Task: estimate the MACE-MPA-0 (machine-learned potential) result for PbVS<sub>3</sub> [P6<sub>3</sub>/mmc] (remark: without LO-TO splitting).
Answer: top optical phonon 345 cm⁻¹

Q: What does PBEsol give for Nb<sub>2</sub>C [P-3m1] (remark: without LO-TO splitting)?
A: The top optical phonon is 632 cm⁻¹.

Q: What does revPBE give for TiC [Fm-3m] (lattice parameters set to VC values) (remark: without LO-TO splitting)?
A: The top optical phonon is 627 cm⁻¹.

Task: estimate the r2SCAN result for an atomically thin sheet of AuBr (biaxially strained in plane by -1%) (remark: without LO-TO splitting).
Answer: top optical phonon 240 cm⁻¹